compound; case; functional; remark; result
low-density a-InGaZnO4 model with ρ = 5.24 g·cm⁻³; "In atom (neighbours O at 2.10, 2.15, 2.18, 2.26 and 2.30 Å; H at 1.86 Å; nearest metal Ga at 3.00 Å; 1.86 Å from the defect) at interstitial H (charge -1; as H on metal; nearest metals In at 1.9 Å, In at 2.1 Å, Ga at 3.1 Å, Ga at 3.1 Å and Zn at 3.4 Å)"; r2SCAN meta-GGA; "such values missed their lab check, which had only other elements; a learned potential made the glass; usually not the lowest form at this charge"; "¹¹⁵In quadrupolar coupling constant C_Q 234 MHz; quadrupole asymmetry parameter η 0.12"
the aqueous conversion of [Ge(H2O)4]²⁺ (distorted seesaw, singlet) to [Ge(H2O)5]²⁺ (square pyramidal, singlet); balanced by liquid water; LC-ωPBE-D3(BJ)/SMD//B3LYP-D4 with no outer waters; not checked against measurements; standard-state Gibbs free energy change (25 °C) 15.4 kJ mol⁻¹
gas-phase negative ion formation via e⁻ + SeO3 → SeO2 + O⁻; -; r2SCAN-D4//ωB97X-D3(BJ); not checked against measurements; reaction threshold energy from thermochemistry at 0 K 0.74 eV
reaction NiCp2(g) + 3 SiH2Cl2(g) → NiSi(s) + 2 SiCl2(g) + 5 C2H2(g) + 2 H2(g) + 2 HCl(g); -; r2SCAN+rVV10//rev-vdW-DF2; this method missed its lab check, putting depositions too far uphill; "electronic contribution to the reaction energy 14.50 eV; ΔG_rxn (200 °C, each gas at 1 bar) 8.82 eV; ΔG_rxn (300 °C, each gas at 1 bar) 7.76 eV; ΔG_rxn (400 °C, each gas at 1 bar) 6.70 eV"